Simulation summary

- V_O near the a-SiO2/a-InGaZnO4 interface, 2.2 Å into the amorphous InGaZnO4 from interface 2, total charge +1, reaction: H in the O vacancy → the vacancy + H on a nearby anion: HSE (remark: one path at one site in one model; the products have a lower arrangement; not checked against measurements) reverse barrier 1.16 eV, reaction energy ΔEr (EFS − EIS) 0.13 eV
- (101) face of alpha-cristobalite SiO2 carrying 4.9 hydroxyls per square nanometre as single silanols, C atom (bonded to 3 H and N; one of 6 alike) of intact adsorbed Ga(NMe2)3, at a coverage of 0.61/nm²: r2SCAN ΔSCF on r2SCAN+rVV10 geometries (remark: its lab check passed, but had no case like this; at best metastable, as a reacted form is lower) C 1s BE (vs. E_vac of the adsorbate-free surface, one-point calibration to experiment) 291.25 eV